Calculated properties

* tetragonal Mo₂PdV₃ [P4/mmm], Fe substituting for vanadium (Fe(V)) (next to 4 Mo, 4 Pd and 6 V), 1 in 12: r2SCAN meta-GGA electronic density of states near the Fermi level (within about 0.4 eV) 0.831 states/eV per atom, maximum site-projected spin moment 3.059 μ_B
* L12 Ir₃Ti: HSE12s electronic density of states near the Fermi level (within about 0.4 eV) 0.525 states/eV per atom
* Ni6InPdSn3Sb [Pmm2]: r²SCAN+rVV10 electronic density of states near the Fermi level (within about 0.4 eV) 0.554 states/eV per atom
* hexagonal Ir₆MoV [P-6m2]: HISS electronic density of states near the Fermi level (within about 0.4 eV) 0.386 states/eV per atom
* tetragonal Ca₅Ge₃H [I4/mcm], neutral H self-interstitial (Hᵢ), 36-atom cell: HSE06 hybrid DFT electronic density of states near the Fermi level (within about 0.4 eV) 0.379 states/eV per atom
* trigonal HfSe₂Te₂Zr [P3m1]: HSE06+D3(BJ) (remark: doubtful) electronic density of states near the Fermi level (within about 0.4 eV) 0.179 states/eV per atom
* L12 Ir₃Ta [Pm-3m]: HSE06 hybrid DFT electronic density of states near the Fermi level (within about 0.4 eV) 0.221 states/eV per atom
* Ti3Mo2Al2C3 [R3m], neutral C vacancy (site 3 of 3), 40-atom cell: GGA-PBEsol electronic density of states near the Fermi level (within about 0.4 eV) 0.507 states/eV per atom